According to DFT-PBEsol, Sn$_2$AuCu$_3$ (space group P$\bar{3}$m1, #164) has a formation energy of 0.08 eV per atom.
At the MS2 level, AgNi$_3$Ru$_2$ (space group P4/mmm, #123) (remark: doubtful: it includes the strain energy of another functional's geometry) shows a formation energy of 0.21 eV per atom.
At the DFT-HSE06 level, alpha-silver gallium oxide (remark: doubtful: it includes the strain energy of another functional's geometry) shows a formation energy of -1.31 eV per atom.
At the DFT-HSE06 level, ordered In$_{0.5}$Ga$_{0.5}$ (space group Fd$\bar{3}$m, #227) (remark: doubtful: it includes the strain energy of another functional's geometry) shows a formation energy of 0.08 eV per atom.
At the DFT-r2SCAN level, Al$_6$ZnSiN$_8$ (space group P$\bar{4}$2m, #111) shows a formation energy of -1.40 eV per atom.
At the DFT-PBEsol level, Co3Ga2B2 (space group Cmmm) shows a formation energy of -0.27 eV per atom.
At the PET-OMat-S (machine-learned potential) level, AlIn$_3$PAs$_3$ (space group Cm, #8) shows a formation energy of -0.29 eV per atom.
At the PET-OMat-S+D3(BJ) (machine-learned potential) level, anorpiment (diarsenic trisulfide) shows a formation energy of -0.20 eV per atom. In experiments on As2S3 (orpiment, P21/c), the formation enthalpy is -96.2 kJ/mol (298.15 K).
At the DFT-HSE06 level, RuNbTa$_2$N$_4$ (space group Pmm2, #25) shows a formation energy of -0.73 eV per atom.
According to PET-MAD-S 1.6 (machine-learned potential), Ge$_6$S$_2$SeTe$_3$ (space group C2/m, #12) has a formation energy of -0.05 eV per atom.
At the SevenNet-l3i5 (machine-learned potential) level, CrGe$_2$ (space group P6$_2$22, #180) shows a formation energy of 0.04 eV per atom.
According to DFT-r2SCAN, InBiF$_6$ (space group R$\bar{3}$, #148) has a formation energy of -2.65 eV per atom.
At the DFT-HSE06 level, CuScMg (space group I4mm, #107) shows a formation energy of -0.13 eV per atom.
At the DFT-PBEsol level, Zn$_5$Pb$_2$S$_5$Te$_2$ (space group R3m, #160) shows a formation energy of -0.47 eV per atom.
At the PET-OMat-S (machine-learned potential) level, Rh$_2$NiTi$_3$ (space group P4/mmm, #123) shows a formation energy of -0.62 eV per atom.
At the DFT-r2SCAN level, ZnZr$_2$Ag$_2$ (space group I4/mmm, #139) shows a formation energy of -0.12 eV per atom.
According to LAK, Zn$_2$Ni$_3$Ba (space group P6/mmm, #191) has a formation energy of -0.05 eV per atom.
According to DFT-PBEsol, YTiO (space group P4/nmm) has a formation energy of -1.99 eV per atom.
According to DFT-r2SCAN, SnCuZr (space group P$\bar{6}$m2, #187) has a formation energy of -0.39 eV per atom.
According to DFT-r2SCAN, Cs2HgTe2 (space group I4/mmm) has a formation energy of -0.92 eV per atom.
At the r2SCAN+D4 level, Au$_2$SrBa$_4$O$_8$ (space group I4/mmm, #139) shows a formation energy of -2.14 eV per atom.
According to r2SCAN+SOC, ThCdAg$_2$Te$_4$ (space group P2/m, #10) (remark: doubtful: it includes the strain energy of another functional's geometry) has a formation energy of -0.60 eV per atom.
At the MACE-MPA-0 (machine-learned potential) level, LiNiYSi$_2$ (space group I$\bar{4}$m2, #119) shows a formation energy of -0.67 eV per atom.
At the PET-OMat-S (machine-learned potential) level, ordered SrAs$_{0.25}$P$_{2.75}$ (space group P1, #1) shows a formation energy of -0.61 eV per atom.